{"formula": "zircon-type ZrSiO4", "case": "Si-site Mo", "xc": "r2SCAN", "Mo–O nearest-neighbour bond length for charge +2 [Å]": 1.74, "distance of the Mo atom from the lattice site, charge +2 [Å]": 0.00, "Mo–O nearest-neighbour bond length for charge +1 [Å]": 1.79, "distance of the Mo atom from the lattice site, charge +1 [Å]": 0.00, "Mo–O nearest-neighbour bond length for charge 0 [Å]": 1.85, "distance of the Mo atom from the lattice site, charge 0 [Å]": 0.00}